DFT results

Compound	Case	Theory	Remark	Result
amorphous indium gallium oxide with an atomic In:Ga ratio of 2:1	In atom (with a share of the trapped electrons; neighbours O at 2.11, 2.13, 2.24 and 2.34 Å; nearest metal Ga at 2.64 Å; 2.55 Å from the defect) at interstitial H (charge -1; as a hydroxyl; nearest metals In at 2.5 Å, Ga at 2.6 Å, In at 2.6 Å, In at 2.7 Å and In at 3.3 Å)	HSE06 on r2SCAN geometries	such values missed their lab check, which had only other elements; a learned potential made the glass; metals trap two of the electrons, and in HSE06 such forms are almost never as stable as charge +1	¹¹⁵In NMR quadrupolar coupling parameter C_Q -255 MHz; EFG asymmetry parameter η 0.37
amorphous indium zinc oxide with an atomic In:Zn ratio of 2:1	In atom (bonded to 6 O at 2.12 to 2.26 Å), defect-free, quenched sample 4	r2SCAN meta-GGA	such values missed their lab check, which had only other elements; a learned potential made the glass	¹¹⁵In NMR quadrupolar coupling parameter C_Q 125 MHz; EFG asymmetry parameter η 0.33
amorphous indium gallium oxide with an atomic In:Ga ratio of 1:2	In atom (bonded to 7 O; 3.72 Å from the defect) at interstitial H (charge +1; as a hydroxyl; nearest metals In at 2.5 Å, In at 2.5 Å, In at 2.7 Å, Ga at 2.7 Å and Ga at 2.7 Å)	r2SCAN meta-GGA	such values missed their lab check, which had only other elements; a learned potential made the glass	¹¹⁵In NMR quadrupolar coupling parameter C_Q -116 MHz; EFG asymmetry parameter η 0.79
amorphous In-Ga-Zn oxide (In:Ga:Zn = 2:1:2)	In atom (bonded to 6 O at 2.06 to 2.41 Å), defect-free, quenched sample 5	r2SCAN meta-GGA	such values missed their lab check, which had only other elements; a learned potential made the glass	¹¹⁵In NMR quadrupolar coupling parameter C_Q 230 MHz; EFG asymmetry parameter η 0.71
amorphous phase of In-Ga-Zn-O with 3:1:1 cation stoichiometry	In atom (neighbours O at 2.02, 2.02, 2.13 and 2.17 Å; nearest metal Zn at 3.23 Å; 2.23 Å from the defect) at an O vacancy (charge +2; the missing O was bonded to 2 In and 2 Zn; nearest metals Zn at 2.1 Å, In at 2.2 Å, In at 2.4 Å, Zn at 3.1 Å and In at 3.8 Å)	LAK on r2SCAN geometries	such values missed their lab check, which had only other elements; a learned potential made the glass	¹¹⁵In NMR quadrupolar coupling parameter C_Q -345 MHz; EFG asymmetry parameter η 0.71
amorphous In2O3	In atom (bonded to 6 O; 3.24 Å from the defect) at two interstitial H from a split H2 (charge 0; as one H on metal and a hydroxyl; the metals nearest to either H are In at 1.7 Å, In at 2.7 Å, In at 2.8 Å, In at 2.9 Å and In at 3.2 Å)	HSE06 on r2SCAN geometries	such values missed their lab check, which had only other elements; a learned potential made the glass; includes a lasting rearrangement of the glass	¹¹⁵In NMR quadrupolar coupling parameter C_Q -295 MHz
amorphous In-Zn oxide (In:Zn = 5:1)	In atom (bonded to 5 O at 2.05 to 2.20 Å), defect-free, quenched sample 3	r2SCAN meta-GGA	such values missed their lab check, which had only other elements; a learned potential made the glass; the sign means little, as η is near 1	¹¹⁵In NMR quadrupolar coupling parameter C_Q -156 MHz; EFG asymmetry parameter η 0.98
low-density a-InGaZnO4 (ρ = 5.53 g/cm³)	In atom (with a share of the trapped electrons; neighbours O at 2.09, 2.23, 2.31 and 2.42 Å; nearest metal Zn at 2.79 Å; 1.69 Å from the defect) at an O vacancy with one H 2.7 Å away (charge -1; as H on metal; the missing O was bonded to 2 In and 1 Zn; the metals nearest to the vacant site are Zn at 1.7 Å, In at 1.7 Å, In at 2.3 Å, Zn at 3.2 Å and In at 3.3 Å)	LAK on r2SCAN geometries	such values missed their lab check, which had only other elements; a learned potential made the glass; metals trap two of the electrons, and in HSE06 such forms are almost never as stable as charge +1	¹¹⁵In NMR quadrupolar coupling parameter C_Q -240 MHz; EFG asymmetry parameter η 0.60
amorphous phase of In-Ga-Zn-O with 1:1:2 cation stoichiometry	In atom (bonded to 6 O; 3.68 Å from the defect) at an O vacancy (charge 0; the missing O was bonded to 1 In, 1 Ga and 2 Zn; nearest metals Ga at 1.6 Å, In at 1.6 Å, Zn at 2.7 Å, Zn at 2.9 Å and Ga at 3.1 Å)	r2SCAN meta-GGA	such values missed their lab check, which had only other elements; a learned potential made the glass	¹¹⁵In NMR quadrupolar coupling parameter C_Q -170 MHz; EFG asymmetry parameter η 0.78
amorphous phase of In-Ga-Zn-O with 10:1:1 cation stoichiometry	In atom (neighbours O at 2.06, 2.08, 2.12, 2.15 and 2.49 Å; nearest metal In at 3.17 Å; 3.2 Å from the defect) at interstitial H (charge +1; as a hydroxyl; nearest metals In at 2.5 Å, In at 2.6 Å, In at 2.6 Å, In at 2.7 Å and In at 3.2 Å)	HSE06 on r2SCAN geometries	such values missed their lab check, which had only other elements; a learned potential made the glass	¹¹⁵In NMR quadrupolar coupling parameter C_Q -257 MHz; EFG asymmetry parameter η 0.81
amorphous In-Ga oxide (In:Ga = 1:5)	In atom (bonded to 5 O at 2.11 to 2.20 Å), defect-free, quenched sample 7	r2SCAN meta-GGA	such values missed their lab check, which had only other elements; a learned potential made the glass	¹¹⁵In NMR quadrupolar coupling parameter C_Q 136 MHz; EFG asymmetry parameter η 0.40
amorphous indium gallium oxide with an atomic In:Ga ratio of 3:1	In atom (bonded to 5 O at 2.12 to 2.22 Å) (the higher in coupling of 2 such), defect-free, quenched sample 8	HSE06 on r2SCAN geometries	such values missed their lab check, which had only other elements; a learned potential made the glass	¹¹⁵In NMR quadrupolar coupling parameter C_Q -138 MHz
amorphous In-Ga-Zn oxide (In:Ga:Zn = 1:4:1)	In atom (bonded to 6 O; 3.91 Å from the defect) at an O vacancy holding two H (charge 0; as two H on metals; the missing O was bonded to 2 Ga and 1 Zn; nearest metals Ga at 1.8 Å, Ga at 2.4 Å, Zn at 2.6 Å, Ga at 3.0 Å and Ga at 3.6 Å)	r2SCAN meta-GGA	such values missed their lab check, which had only other elements; a learned potential made the glass; includes a lasting rearrangement of the glass	¹¹⁵In NMR quadrupolar coupling parameter C_Q 220 MHz; EFG asymmetry parameter η 0.77
amorphous phase of In-Ga-Zn-O with 2:3:1 cation stoichiometry	In atom (bonded to 5 O; to 6 O without the defect; 2.81 Å from the defect) at interstitial H (charge -1; as H on metal; nearest metals In at 1.9 Å, In at 1.9 Å, In at 2.8 Å, Ga at 3.0 Å and Ga at 3.1 Å)	r2SCAN meta-GGA	such values missed their lab check, which had only other elements; a learned potential made the glass; usually not the lowest form at this charge; includes a lasting rearrangement of the glass	¹¹⁵In NMR quadrupolar coupling parameter C_Q 221 MHz; EFG asymmetry parameter η 0.29
amorphous indium zinc oxide with an atomic In:Zn ratio of 1:1	In atom (bonded to 6 O; 3.89 Å from the defect) at an O vacancy with one H 2.0 Å away (charge -1; as H on metal; the missing O was bonded to 1 In and 3 Zn; the metals nearest to the vacant site are In at 1.6 Å, Zn at 1.9 Å, Zn at 2.1 Å, Zn at 2.6 Å and Zn at 3.3 Å)	r2SCAN meta-GGA	such values missed their lab check, which had only other elements; a learned potential made the glass; it may ionize in a larger cell; metals trap two of the electrons, and in HSE06 such forms are almost never as stable as charge +1	¹¹⁵In NMR quadrupolar coupling parameter C_Q 89 MHz; EFG asymmetry parameter η 0.84
amorphous In-Ga-Zn oxide (In:Ga:Zn = 4:1:1)	In atom (bonded to 6 O at 2.10 to 2.40 Å), defect-free, quenched sample 5	HSE06 on r2SCAN geometries	such values missed their lab check, which had only other elements; a learned potential made the glass	¹¹⁵In NMR quadrupolar coupling parameter C_Q -118 MHz